Computed values

We ran HSE06 ΔSCF on r2SCAN+rVV10 geometries on an O atom (bonded to C and Ti, and to Hf of the surface; one of 3 alike) of intact adsorbed Ti(OMe)4 on ($\bar{1}$11)-oriented monoclinic HfO$_2$ after surface hydroxylation (2.3 × 10¹⁴ terminal and 2.3 × 10¹⁴ bridging OH groups/cm²) (surface coverage 0.76 nm⁻²) (remark: its lab check passed, but had no case like this; a bond of the surface opens) and found that its O 1s BE (vs. E$_{vac}$ of the adsorbate-free surface, one-point calibration to experiment) is 537.44 eV and its O 1s chemical shift referenced to the substrate's own O 1s line is 2.25 eV.